Calculations on a Ga atom (bonded to 4 O; 3.87 Å from the defect) at an O vacancy holding one H (charge -1; as H on metal; the missing O was bonded to 3 Ga; nearest metals Ga at 1.7 Å, Ga at 1.8 Å, Ga at 2.2 Å, In at 3.2 Å and Ga at 3.4 Å) in amorphous indium gallium oxide with an atomic In:Ga ratio of 1:5 with HSE06 on r2SCAN geometries (remark: such values missed their lab check; a learned potential made the glass; metals trap two of the electrons, and in HSE06 such forms are almost never as stable as charge +1) yield a ⁷¹Ga quadrupolar coupling constant C_Q of 21.3 MHz.